compound; symmetry; method; remark; result
Co5 Fe3; Cmmm; PBEsol; doubtful; "mass per unit volume 8.863 g/cm³; average nearest-neighbor distance 2.398 angstrom; ⟨d⟩ from the Co site to its 12 NNs 2.530 angstrom"
CrMg2AuN; P4/mmm; PBEsol; not the ground state; "mass per unit volume 7.395 g/cm³; average nearest-neighbor distance 2.186 angstrom; cell length a 4.321 angstrom; c-axis length 3.747 angstrom; ⟨d⟩ from the Mg site to its 2 NNs 2.161 angstrom"